compound & symmetry & case & theory & remark & result \\
\hline
TiTa$_2$NbC$_4$(110) surface & P4/mmm, No. 123 & thickness t = 6.6 Å & r2SCAN+SOC & doubtful & density of states within about 0.2 eV of the Fermi level 0.258 states/eV per atom \\
BaScP & P4/nmm, No. 129 & - & LDA & - & density of states within about 0.2 eV of the Fermi level 1.055 states/eV per atom \\
LaAu$_2$AgAl$_2$(10$\bar{1}$0) surface & P$\bar{3}$m1, No. 164 & thickness t = 11.5 Å & HSE06 & - & density of states within about 0.2 eV of the Fermi level 0.470 states/eV per atom \\
HfIrGe & P63mc & - & HSE06 & - & density of states within about 0.2 eV of the Fermi level 0.486 states/eV per atom \\
Zr$_5$In(100) surface & Cmmm, No. 65 & thickness t = 8.8 Å & r2SCAN+D3(BJ) & - & density of states within about 0.2 eV of the Fermi level 1.283 states/eV per atom \\
Hf$_2$Zr$_3$Se$_7$Te$_3$ & Cm, No. 8 & nanosheet, 1L & LDA & - & density of states within about 0.2 eV of the Fermi level 0.205 states/eV per atom \\
Ti$_3$NbFe$_2$ & P4/mmm, No. 123 & - & PBEsol & - & density of states within about 0.2 eV of the Fermi level 0.660 states/eV per atom; shear modulus (Hill average) 68.60 GPa; Young's modulus (Hill average) 182.7 GPa; elastic constant C11 337.9 GPa; elastic constant C12 100.4 GPa; elastic constant C13 129.1 GPa \\
TaNi(001) surface & P4/nmm, No. 129 & thickness t = 17.3 Å & optB86b-vdW & - & density of states within about 0.2 eV of the Fermi level 0.756 states/eV per atom \\
RhCoP & P4/nmm, No. 129 & - & PBEsol & - & density of states within about 0.2 eV of the Fermi level 0.776 states/eV per atom; shear modulus (Hill average) 93.68 GPa; Young's modulus (Hill average) 251.0 GPa; elastic constant C11 350.7 GPa; elastic constant C12 189.4 GPa; elastic constant C13 200.9 GPa \\
Nb2Au & P4/nmm & (100) surface, 5.0 Å film & r²SCAN & - & density of states within about 0.2 eV of the Fermi level 0.713 states/eV per atom \\
MgY$_4$Zn$_2$Al(10$\bar{1}$0) surface & R$\bar{3}$m, No. 166 & thickness t = 5.9 Å & HSE06 & - & density of states within about 0.2 eV of the Fermi level 0.797 states/eV per atom \\
Mn$_6$Ge$_2$P & P$\bar{6}$2m, No. 189 & - & LDA & doubtful: the result may owe much to the strain of another method's geometry & density of states within about 0.2 eV of the Fermi level 0.914 states/eV per atom; spin polarisation near the Fermi level -35.76 %; largest spin moment on one atom 3.098 μB \\
HfNiGe2 & P4/nmm & (100) surface, 5.7 Å film & r²SCAN & - & density of states within about 0.2 eV of the Fermi level 0.566 states/eV per atom \\
LaFeIrSi2 & I-4m2 & - & r²SCAN & - & density of states within about 0.2 eV of the Fermi level 0.498 states/eV per atom \\
Cs2TlMnCl6 & Fm-3m & (110) surface, 14.9 Å film & LDA & - & density of states within about 0.2 eV of the Fermi level 0.194 states/eV per atom; spin polarisation near the Fermi level 100 %; largest spin moment on one atom 4.128 μB \\
ZrW4Mo5 & P4/mmm & (101) surface, 6.2 Å film & HSE06 & doubtful & density of states within about 0.2 eV of the Fermi level 0.573 states/eV per atom \\
Nb4AuSiC2 & P-6m2 & (11-20) surface, 6.3 Å film & HSE06 & - & density of states within about 0.2 eV of the Fermi level 0.348 states/eV per atom \\
TaGeTe4 & Cmc21 & sheet, 2 layers & rVV10 & - & density of states within about 0.2 eV of the Fermi level 0.491 states/eV per atom \\
LaCuAlSi$_2$(100) surface & I$\bar{4}$m2, No. 119 & thickness t = 8.1 Å & mBEEF & doubtful & density of states within about 0.2 eV of the Fermi level 0.304 states/eV per atom \\
LaRuSn(001) surface & C2/m, No. 12 & thickness t = 19.9 Å & BEEF-vdW & - & density of states within about 0.2 eV of the Fermi level 0.504 states/eV per atom \\
Co$_2$Ni$_3$Cu(0001) surface & P$\bar{3}$m1, No. 164 & thickness t = 12.1 Å & PBEsol & - & density of states within about 0.2 eV of the Fermi level 1.230 states/eV per atom; spin polarisation near the Fermi level -74.91 %; largest spin moment on one atom 1.716 μB \\
Mg$_2$ZrRh & P4mm, No. 99 & - & rMS-RPBEl & - & density of states within about 0.2 eV of the Fermi level 0.747 states/eV per atom; mean Fermi velocity 2.649 10⁵ m/s \\
B2 RhZn & - & - & PBEsol & - & density of states within about 0.2 eV of the Fermi level 0.779 states/eV per atom; mean Fermi velocity 4.729 10⁵ m/s \\
Mo4BSi & P4/mcc & (101) surface, 3.7 Å film & HSE06 & - & density of states within about 0.2 eV of the Fermi level 0.372 states/eV per atom \\